DFT results

[RPBE//rev-vdW-DF2] W(CH3)2* + O* → W(CH2)(CH3)* + OH* on W(110): transition-state energy relative to the separately adsorbed reactants = 1.43 eV
[RPBE//rev-vdW-DF2] the reaction MoF6* + Zn* → MoF5* + ZnF* on Mo(110) (remark: an adsorbed state has a lower form, perhaps behind a barrier; only an estimate, as no saddle converged; further bonds break past the saddle): transition-state energy relative to the separately adsorbed reactants = 0.35 eV
[binary-encounter-Bethe (BEB) theory on Hartree-Fock orbitals with an ωB97M-V threshold] gaseous OsH2, name: osmium dihydride (remark: not checked against measurements; Hartree-Fock's electronic state may differ from DFT's): total electron-impact ionization cross section Q_ion(70 eV) = 7.58 Å², total electron-impact ionization cross section Q_ion(100 eV) = 7.22 Å², total electron-impact ionization cross section Q_ion(200 eV) = 5.64 Å², total electron-impact ionization cross section Q_ion(500 eV) = 3.29 Å², total electron-impact ionization cross section Q_ion(1000 eV) = 1.99 Å²
[B3LYP-D4/C-PCM with no outer waters] SbCl2(OH)3²⁻ (aq), roughly square pyramidal, singlet: shortest bonded Sb–Cl distance = 3.061 angstrom, d_max(Sb–Cl) = 3.193 angstrom, minimum Sb–OH bond distance = 2.043 angstrom, longest Sb–OH bond length = 2.055 angstrom
[RPBE] O at the Σ5 (310)[001] symmetric tilt grain boundary in fcc Cu, one solute atom per 0.81 nm² (remark: only its sign in r2SCAN was checked against measurements): effect of solute on work of separation, per solute atom, Rice-Wang (positive = cohesion-enhancing, negative = embrittling), ground-state solute site on either fracture surface = -1.10 eV
[r²SCAN+rVV10] HBr adsorbed on bare monoclinic ZrO2(-111), coverage 0.75 per nm², intact (remark: at best metastable, as a reacted form is lower in r2SCAN+rVV10): minimum Br-Zr distance between adsorbate Br and surface Zr = 3.09 angstrom, largest change in d(Br–H) from the free to the adsorbed molecule = 0.006 angstrom
[CCSD(T)//PBE0-D3(BJ)] the gas-phase reaction PbH → Pb + H (remark: spin-orbit coupling is treated only roughly): bond dissociation energy at 298 K (as an enthalpy) = 178.6 kJ/mol
[HSE06 on r²SCAN geometries] non-crystalline In-Zn oxide of metal composition In:Zn = 1:2, Zn atom (neighbours O at 1.92, 1.96, 1.96 and 2.07 Å; H at 1.79 Å; nearest metal Zn at 2.93 Å; 1.79 Å from the defect) at interstitial H (charge 0; as H on metal; nearest metals Zn at 1.7 Å, Zn at 1.8 Å, In at 2.3 Å, In at 2.7 Å and Zn at 3.5 Å) (remark: a learned potential made the glass; this form is never the stable one in HSE06): s-orbital spin population in the atom's PAW sphere = -0.010 electrons, p spin population ρ_p inside the atom's PAW sphere = -0.006 electrons, d-projected spin population within the atomic PAW sphere = 0.053 electrons
[LAK on r²SCAN geometries] amorphous In-Ga-Zn oxide (In:Ga:Zn = 3:2:1), O atom (bonded to 2 In, 1 Ga and 1 Zn at 1.87 to 2.22 Å), defect-free, quenched sample 2 (remark: such values missed their lab check; a learned potential made the glass): C_Q(¹⁷O) = -1.23 MHz
[ωB97M-V//ωB97X-D3(BJ)] gas-phase dissociation SiH2(NHMe2) → SiH2 + HNMe2 (remark: not checked against measurements): BDE(0 K) = 1.38 eV
[LAK on r²SCAN geometries] InGaZnO4 quenched into the amorphous state at 3 K ps⁻¹, In atom (neighbours O at 2.03, 2.04, 2.13, 2.34 and 2.54 Å; nearest metal Zn at 3.28 Å; 2.59 Å from the defect) at an O vacancy (charge +1; the missing O was bonded to 1 In, 1 Ga and 2 Zn; nearest metals Ga at 1.8 Å, Zn at 2.1 Å, Zn at 2.5 Å, In at 2.6 Å and Ga at 3.5 Å) (remark: not checked against measurements; a learned potential made the glass; it may ionize in a larger cell; the isotropic part lacks core polarization; this form is never the stable one in HSE06): ¹¹⁵In Fermi contact hyperfine coupling = 84.0 MHz, smallest-magnitude principal value of the ¹¹⁵In hyperfine tensor = 82.0 MHz, ¹¹⁵In hyperfine coupling tensor principal component (intermediate in magnitude) = 83.0 MHz, ¹¹⁵In A-tensor principal value (largest by absolute value) = 86.0 MHz
[hybrid DFT (HSE06)] wurtzite AlN with 12.5% Ca and 12.5% Ge on the cation sublattice, zero external stress, random alloy modelled by one Al36Ca6Ge6N48 SQS (remark: not checked against measurements): a lattice parameter = 3.191 angstrom, unit-cell dimension along the c axis = 5.088 angstrom
[HSE06 on r²SCAN+rVV10 geometries] t-phase HfO2 (P42/nmc) with 50 cation % Zr filled layer by layer into adjacent cation planes stacked along [100] of the polar phase, no applied stress or strain, modeled with a Hf16Zr16O64 cell (remark: the same calculation in r2SCAN+rVV10 missed its lab check): energy difference from the polar Pca2_1 phase, E − E(Pca2_1) = 54.0 meV per formula unit
[harmonic transition-state theory on RPBE//rev-vdW-DF2] surface reaction SiF2I2* → SiF2I* + I* on the Si-terminated MnP-type RhSi(011) surface (axes b < a < c) (remark: the reactant is unbound in this method, so this means little): base-10 logarithm of the forward reaction rate constant in s⁻¹ at 200 °C = 10.4, base-10 logarithm of the forward reaction rate constant in s⁻¹ at 300 °C = 10.8, base-10 logarithm of the forward reaction rate constant in s⁻¹ at 400 °C = 11.2
[HSE06 on r²SCAN geometries] amorphous In-Ga-Zn-O (In:Ga:Zn = 10:1:1), In atom (bonded to 5 O; 3.61 Å from the defect) at an O vacancy (charge 0; the missing O was bonded to 2 In and 1 Ga; nearest metals In at 1.7 Å, In at 1.8 Å, Ga at 2.2 Å, In at 3.6 Å and Zn at 3.8 Å) (remark: such values missed their lab check, which had only other elements; a learned potential made the glass; it may ionize in a larger cell): C_Q(¹¹⁵In) = -135 MHz
[HSE06-D3(BJ)//r²SCAN+rVV10] a-SiO2 slab with 4.1 surface OH per nm², reaction Ru(dmbd)(CO)3 → Ru(dmbd)(CO)2* + CO (Ru(dmbd)(CO)3 = tricarbonyl(2,3-dimethylbutadiene)ruthenium) at a full inhibitor layer of trimethoxy(propyl)silane (bound by Si(nPr)(OMe)3 + H* → SiC5H13O2* + CH4O; 2.8 per nm²), less one molecule per cell,, A = 1.45 nm² per cell (remark: not checked against measurements; from a constrained structure, not a true saddle; one patch of a glass that a learned potential made; the products lie above the transition state; the slab has a lower form): apparent activation energy relative to the separated reactants = 1.34 eV
[rev-vdW-DF2] Si in place of one Ti atom 1.3 Å below the Al-terminated γ-TiAl(110) surface, indices of the four-atom cell (remark: this method missed its lab check on pure metals): Si-for-Ti substitution energy vs. solid silicon and titanium = -0.20 eV, energy change on moving the impurity to this site from an equivalent site 4.2 Å below the surface = -0.21 eV
[DD-r²SCAN] m-hafnium oxide, substitutional Si on the Hf site (SiHf), spin-polarized, total moment 1 μB at charge state -1 and 0 μB at charge state -2 (remark: such values missed their lab check): relaxation energy in charge state -1, from the equilibrium geometry of charge state -2 = 1.30 eV, Huang–Rhys factor in charge state -1, starting from the geometry of charge state -2 = 25, effective vibrational energy ħΩ of the charge -1 state along the -1/-2 configuration coordinate = 48 meV, relaxation energy in charge state -2, from the equilibrium geometry of charge state -1 = 1.10 eV, Huang–Rhys factor in charge state -2, starting from the geometry of charge state -1 = 22, effective vibrational energy ħΩ of the charge -2 state along the -1/-2 configuration coordinate = 43 meV
[PBEsol at r²SCAN's lattice] alpha-alumina [R-3c], substitutional C on the Al site next to a missing O atom (CAl–VO), charge +1, C1 symmetry, local vibrational mode: the highest of 2, mainly a stretch of O-C (remark: its lab check passed, but had no case like this): mode frequency (harmonic) = 1142 cm⁻¹
[r²SCAN+rVV10//rev-vdW-DF2] dissociation of adsorbed AlH2I into AlHI* and H* on Al-terminated θ-CuAl2(001) (remark: the same calculation in rev-vdW-DF2 missed its lab check): reaction barrier measured from the adsorbed reactant = 0.54 eV, apparent activation energy relative to the gas-phase reactant = -1.59 eV
[RPBE//rev-vdW-DF2] C_ads on C54-TiSi2(111) with Si termination and a preadsorbed Si areal density of 13.2 nm⁻², in-plane cell area 1.36 nm² (remark: the same calculation in rev-vdW-DF2 missed its lab check on clean surfaces; the search may have missed a lower arrangement of the layer): energy of formation from CH4(g) and H2(g) = 1.88 eV
[HISS] GaN (gallium nitride), substitutional Li on the Ga site (LiGa), spin-polarized, total moment 2 μB at charge state 0 and 1 μB at charge state -1 (remark: such barriers missed their lab check, and real ones can be far lower): Marcus barrier height for electron trapping at the defect with charge 0 = 1.55 eV, Marcus-theory energy barrier to hole capture, initial charge -1 = 0.01 eV
[ωB97M-V//ωB97X-D3(BJ)] gas-phase dissociative electron attachment e⁻ + AsH2(NEt2) → AsH2⁻ + NEt2 (remark: not checked against measurements): thermochemical onset at 0 K = 0.99 eV
[RPBE on rescaled r²SCAN geometries] TaN (tantalum nitride) [P-6m2], isolated 0.72 nm thick (0001) slab, 5 atomic planes, Ta termination on each side, ordered N adsorption on the top surface at 6.7 atoms nm⁻²: DOS(E_F) normalised by the number of atoms in the conductor = 0.519 states/(eV atom)
[DFT (r2SCAN)] interstitially incorporated In in amorphous WN, inserted into the largest voids, then relaxed, average over sites (remark: a learned potential made the glass): Bader charge of In at rest = 0.77 e, V_Bader(In) at the energy minimum = 16.3 Å^3, μ(In) at the equilibrium site = 0.0 μ_B, distance from In to its nearest neighbor at rest = 2.26 angstrom
[PBE0-D3(BJ)//ωB97X-D3(BJ)] the gas-phase dissociative electron attachment e⁻ + GaFBr2 → GaBr2⁻ + F (remark: not checked against measurements): thermochemical onset at 0 K = 1.90 eV
[transition-state theory on r²SCAN+rVV10] amorphous SiBCN with 8% H (modelled as Si28B24N54C8H10), reaction B-C + HF → B-F + H-C of one molecule with one B-C bond, at one 1.61 Å bond picked as typical, with the attacked B bonded to 2 N and 1 C, and the leaving C to 1 B and 3 Si at angles of 102°, 110° and 132° to the bond (remark: not checked against measurements; the glass is a bond-switching model; no tunnelling or back reaction): log₁₀ A (pre-exponential factor A in s⁻¹, with zero-point correction, 25 °C) = 14.2, log₁₀ A (pre-exponential factor A in s⁻¹, with zero-point correction, 400 °C) = 13.3, log₁₀ A (pre-exponential factor A in s⁻¹, with zero-point correction, 900 °C) = 13.1
[hybrid DFT (HSE06)] CuAu-ordered Ga0.5Al0.5As, substitutional P on the Al site (PAl), alloy with an ordered atomic arrangement (remark: a charge may not be stable): E(+2/+1) - E_VBM = 0.86 eV, E_CBM - E(+2/+1) = 0.99 eV, E(+1/0) - E_VBM = 1.07 eV, E_CBM - E(+1/0) = 0.77 eV
[r²SCAN+rVV10] a rearranged form of fluorinated rutile TiO2(110), with terminal F and bridging F, after adsorbing 0.9 HF per nm², 1.15 nm² cell (remark: from a provisional projection; sensitive to the slab's thickness): ⟨ICOHP⟩ before modification (intact back bonds to F and O, surface Ti receiving 1 added F) = -4.86 eV, mean back-bond ICOHP after the modification step for surface titanium bearing 1 added F (intact bonds to fluorine and oxygen only) = -3.80 eV
[r²SCAN+rVV10 with PBEsol's Born charges and ε∞] perovskite compound LaAlO3, single-domain R-3c phase at 0 K, (111) thin film with +2% in-plane biaxial strain, axes a_pc ≤ b_pc ≤ c_pc, strain held fixed (remark: not checked against measurements): average static permittivity ⟨ε_s⟩ = 28.1, out-of-plane static dielectric constant = 27.9, a-axis static dielectric constant = 28.0, static dielectric tensor component ε_bb = 28.0, total (ionic + electronic) dielectric constant in the c direction = 28.1
[HISS] interstitial H in amorphous In-Ga-Zn oxide (In:Ga:Zn = 1:1:2), mean over sites (remark: a learned potential made the glass; not checked against measurements; in r2SCAN it would probably ionise first at some sites): ΔE‡ of the lowest-barrier H hop among metals, defect charge -1 = 0.88 eV
[B2GP-PLYP-D3(BJ)//ωB97X-D3(BJ)] gaseous TaO(NH2)3, name: triamidooxotantalum (remark: not checked against measurements; spin-contaminated): vertical ionization energy = 9.00 eV